## Mo(111)/1L-SnSe junction
r2SCAN+rVV10 results
remark: the sheet didn't stay whole
ideal work of separation (unrelaxed): 3.95 J/m2
vertical distance between the monolayer and the surface: 1.63 Å
contact work function: 4.10 eV
shift of the vacuum level caused by the 2D overlayer: 0.500 eV

## monolayer BiOBr on Pt(111)
r2SCAN+rVV10 results
ideal work of separation (unrelaxed): 0.490 J/m2
vertical distance between the monolayer and the surface: 2.94 Å
contact work function: 5.83 eV
shift of the vacuum level caused by the 2D overlayer: -0.850 eV